Ni2ZnGeSi in P3m1
functional: r2SCAN
magnetic moment: 0.0 μB/atom

Mn1 Ni1 Sn1 in F-43m
functional: r²SCAN+rVV10
magnetic moment: 1.2 μB/atom

La2 Mo1 O8 Sr2 in C2/m
functional: r2SCAN
magnetic moment: 0.0 μB/atom

ScHfIr6B2 in P4/mmm
functional: r2SCAN
magnetic moment: 0.0 μB/atom

Ac1 Cu1 O1 S1 in P4/nmm
functional: r²SCANh
magnetic moment: 0.0 μB/atom

O4 Pb1 Zr1 in P-42_1m
functional: r2SCAN
magnetic moment: 0.0 μB/atom

Cd1 F6 Pb2 in Immm
functional: PBE0
magnetic moment: 0.0 μB/atom

Hf7Zr2Se in P-6m2
functional: r2SCAN
magnetic moment: 0.0 μB/atom

Li1 Ru1 Sn4 in I4/mcm
functional: r2SCAN
magnetic moment: 0.0 μB/atom

CaPbTi2O6 in P4mm
functional: r2SCAN
magnetic moment: 0.0 μB/atom

Cr1 H2 Mn2 Re1 in C2/m
functional: PBE
magnetic moment: 0.0 μB/atom

LaRuGe in P4/nmm
functional: r²SCAN+rVV10
magnetic moment: 0.0 μB/atom

LaScAl2O6 in C2/c
functional: PBE
magnetic moment: 0.0 μB/atom

Ta3Os2Ir5Cu10 in P4/mmm
functional: PBE
magnetic moment: 0.0 μB/atom

Ca2 La1 N5 Ti2 in I4/mmm
functional: r2SCAN
magnetic moment: 0.0 μB/atom

KPtCrF6 in F-43m
functional: r²SCAN+U
magnetic moment: 0.6 μB/atom

K6 Mg1 Si8 in Pa-3
functional: r2SCAN
magnetic moment: 0.0 μB/atom

Rb2ScSbSe4 in P2/m
functional: r²SCAN+rVV10
magnetic moment: 0.0 μB/atom

B1 Li3 N2 in C2/m
functional: r²SCAN+rVV10
magnetic moment: 0.0 μB/atom

D019 Ti3Sn in P6_3/mmc
functional: PBE
magnetic moment: 0.0 μB/atom

NaV2Se2F in I4mm
functional: r2SCAN
magnetic moment: 0.0 μB/atom

LuScAu2 in Fm-3m
functional: PBE
magnetic moment: 0.0 μB/atom

B4 Os1 V3 in Pmm2
functional: PBE
magnetic moment: 0.0 μB/atom

Br3 Cs1 Li2 in Cmc2_1
functional: r²SCAN+rVV10
magnetic moment: 0.0 μB/atom

Ho5 Tl3 in I4/mcm
functional: PBE
remark: 4f moments left out
magnetic moment: 0.0 μB/atom

O6 Sr1 Ti2 U1 in C2
functional: r2SCAN
magnetic moment: 0.2 μB/atom

Cs1 F6 V1 in Cmc2_1
functional: r²SCAN+rVV10
magnetic moment: 0.0 μB/atom

Ir2 Ni3 Pt1 Ta2 in Amm2
functional: r2SCAN
magnetic moment: 0.0 μB/atom

N6 Pa3 U1 in P3m1
functional: PBE
magnetic moment: 0.3 μB/atom

Co4 O7 Rb2 in C2
functional: r²SCAN+U
magnetic moment: 0.0 μB/atom

Al2 In1 Na1 S4 in P4/mcc
functional: r2SCAN
magnetic moment: 0.0 μB/atom

Gd1 Rh2 Zn1 in Fm-3m
functional: PBE
magnetic moment: 0.0 μB/atom